Crystal  System  Method  Remark  Result
amorphous SiO2 surface with an OH density of 4.1 nm⁻²  reaction O-H* + Ru(cymene)(chd) → O-Ru(chd)(cymene·H)* (Ru(cymene)(chd) = (1,3-cyclohexadiene)(p-cymene)ruthenium) at a full inhibitor layer of (dimethylamino)trimethylsilane (bound by SiMe3(NMe2) + H* → SiC3H9* + C2H7N; 2.8 per nm²), less one molecule per cell,, surface cell area 1.45 nm²  r2SCAN+rVV10  not checked against measurements; one patch of a glass that a learned potential made; the slab has a lower form  transition-state energy (relative to the separated reactants) 1.47 eV; activation barrier (from the adsorbed state) 2.37 eV; shift of the transition-state energy by the inhibitor (inhibited less uninhibited surface, each at its best site) 1.18 eV; reaction energy (from the separated reactants to the adsorbed products) 0.34 eV
bare Ru(0001) surface  reaction [C4H7O2]* + Hf(NMe2)4 → NMe2* + [C4H7O2]Hf(NMe2)3* (Hf(NMe2)4 = tetrakis(dimethylamido)hafnium) at a full inhibitor layer of butanoic acid (bound by nPrCOOH → C4H7O2* + ½ H2; 6.3 per nm²), less one molecule per cell,, surface cell area 1.57 nm²  r2SCAN+rVV10  not checked against measurements; from a constrained structure, not a true saddle  transition-state energy (relative to the separated reactants) 5.13 eV; activation barrier (from the adsorbed state) 5.73 eV